Computed values

substitutional Cl on the Si sublattice at the Σ5 (310)/[001] STGB in fluorite CoSi2, solute swapped for a Si atom 0.2 Å from the plane of the boundary, one per 0.89 nm² of boundary area by r2SCAN meta-GGA (remark: not checked against measurements) => segregation energy from a substitutional site in bulk CoSi2 (negative if bound) -0.71 eV
Cl on the Co site at the CSL interface between Si-terminated CoSi2(111) and N-terminated TaN(0001) in the WC structure, one impurity atom per 0.86 nm², near-coincidence match of 7:12 surface cells, in-plane rotation 10.9°, misfit accommodated by straining TaN -2.2% and -2.2% by RPBE (remark: not checked against measurements; an idealized interface, with no sites tried inside the TaN; a lower structure may exist; the clean interface may be only metastable) => segregation energy from a substitutional site in bulk CoSi2 (negative if bound) (most stable site) -1.33 eV
Mn replacing Si at the CoSi2(111)/w-AlN(000-1) coincidence interface (Si-terminated CoSi2, N-terminated AlN), one impurity atom per 1.10 nm², near-coincidence match of 9:13 surface cells, in-plane rotation 13.9°, misfit accommodated by straining AlN 0.7% and 0.7% by RPBE (remark: not checked against measurements; an idealized interface, with no sites tried inside the AlN) => segregation energy from a substitutional site in bulk CoSi2 (negative if bound) (most stable site) -0.73 eV
tantalum substituted for silicon at the coincidence interface between silicon-terminated CoSi2(111) and beta-Si3N4(0001), one impurity atom per 0.49 nm², near-coincidence match of 4:1 surface cells, in-plane rotation 0°, misfit accommodated by straining Si3N4 -1.2% and -1.2% by DFT (PBEsol) (remark: not checked against measurements; an idealized interface, with no sites tried inside the Si3N4; depends on the coverage, as the cell is narrow) => segregation energy from a substitutional site in bulk CoSi2 (negative if bound) (most stable site) -0.10 eV